We ran HSE06 on Ba₂CuAsF₂ [R3m] and found that its theoretical band gap is 1.15 eV.

When Ca₂ScSbO₆ [P2₁/c] is calculated with HSE06, the theoretical band gap is 5.78 eV.

When NaBaIrH₆ [F4̄3m] is calculated with HSE06, the theoretical band gap is 4.55 eV.

When Ba₃Ho₄O₉ [R3̄c] is calculated with HSE06 (remark: 4f levels left out), the theoretical band gap is 5.26 eV.

We ran HSE06 on PdGeS [Pca2₁] and found that its theoretical band gap is 0.51 eV.

When ZrHS [P6̄m2] is calculated with r²SCAN, the theoretical band gap is 0.00 eV.

When Li2ZrTe3 [C2/m] is calculated with HSE06, the theoretical band gap is 0.92 eV.

We ran HSE06 on Cs₄Pb₃F₁₀ [Pc] and found that its theoretical band gap is 4.95 eV.

When wurtzite BP [P63mc] is calculated with PBE0, the theoretical band gap is 2.36 eV. In experiments on BP (F-43m), the band gap is 2.1 eV (indirect).

We ran HSE06 on Sn4O(PO4)2 [I-4] and found that its theoretical band gap is 3.40 eV.

When TlPO₃ (thallium(I) metaphosphate) [P4̄2₁c] is calculated with HSE06, the theoretical band gap is 4.64 eV.

We ran HSE06 on Y2AlNbO7 [Cm] and found that its theoretical band gap is 5.72 eV.

When Lu₃GaZr₂F₂₀ [Pmn2₁] is calculated with HSE06, the theoretical band gap is 8.52 eV.

When GaSi2P [Pmm2] is calculated with r²SCAN, the theoretical band gap is 1.03 eV.

We ran HSE06 on Ta₂O₅ (ditantalum pentoxide) [I4̄] and found that its theoretical band gap is 4.42 eV. In experiments on Ta2O5 (phase not stated), the band gap is 4.0 eV.

When PbHgF6 [R-3] is calculated with HSE06, the theoretical band gap is 3.11 eV.